* RuSi2 in Fm-3m: SCAN formation energy -0.26 eV/atom; vs observed: RuSi2 (phase not stated): formation enthalpy = -16 kcal/mol (298 K)
* GaRu8 in I4/mmm: r2SCAN+rVV10 formation energy 0.03 eV/atom
* LuAcTe3 in Cmcm: MACE-MPA-0 (machine-learned potential) formation energy -1.52 eV/atom
* AgMo3 in Cmmm: r²SCAN formation energy 0.27 eV/atom
* ZnMgS2 in R3m: LAK (remark: doubtful: it includes the strain energy of another functional's geometry) formation energy -1.40 eV/atom
* Ag2AuNi in R3m: AM05 (remark: doubtful: it includes the strain energy of another functional's geometry) formation energy 0.11 eV/atom
* Ga7P5Sb2 in R3m: PBEsol formation energy -0.26 eV/atom
* Ti4CN3 in Pmmm: r²SCAN (remark: doubtful: two programs disagree under PBEsol) formation energy -1.77 eV/atom
* PbCd3TeSSe2 in Cm: r2SCAN+rVV10 (remark: doubtful: it includes the strain energy of another functional's geometry) formation energy -0.59 eV/atom
* BaMgAg2V2O8 in P-3: LDA formation energy -2.43 eV/atom
* ZrGe4SiN8 in R3m: BLYP (remark: doubtful: it includes the strain energy of another functional's geometry) formation energy -0.01 eV/atom
* Ga2CuSc in R-3m: r²SCAN formation energy -0.44 eV/atom